Simulation summary

Formula & System & Method & Remark & Electric quadrupole interaction constant C_Q(⁶⁷Zn) [MHz] \\
\hline
a-InGaZnO$_4$ (low density, 5.24 g/cc) & Zn atom (bonded to 4 O; 3.47 Å from the defect) at interstitial H (charge -1; as H on metal; nearest metals Zn at 1.7 Å, Zn at 1.8 Å, Zn at 3.5 Å, Ga at 3.6 Å and In at 3.7 Å) & LAK on r2SCAN geometries & such values missed their lab check; a learned potential made the glass; usually not the lowest form at this charge; includes a lasting rearrangement of the glass; the sign means little, as η is near 1 & 28.0 \\